DFT results

## Sr2CoSbO6 [P-1], neutral O monovacancy
DFT (r2SCAN) results
change of the net moment by a vacancy: 1.12 μB